{"formula": "Y2CrAuC", "sg": "P4/mmm", "xc": "r2SCAN meta-GGA", "volume [Å³ per atom]": 19}
{"formula": "RhFeTi2", "sg": "#225", "xc": "r2SCAN meta-GGA", "wavelength (dip in reflectance) [nm]": 440, "reflectance (dip in reflectance) [%]": 48}